Calculated properties

[DFT-r2SCAN] indium zinc oxide (amorphous, 1 In per 2 Zn), O atom (bonded to 2 In and 2 Zn; 2.86 Å from the defect) at an O vacancy holding two H (charge 0; as two H on metals; the missing O was bonded to 2 In and 2 Zn; nearest metals In at 2.1 Å, Zn at 2.2 Å, Zn at 2.4 Å, In at 2.8 Å and Zn at 3.0 Å) (remark: such values missed their lab check; a learned potential made the glass; includes a lasting rearrangement of the glass; the sign means little, as η is near 1): nuclear quadrupole coupling constant C_Q of ¹⁷O = 1.92 MHz, quadrupolar asymmetry parameter ηQ = 0.90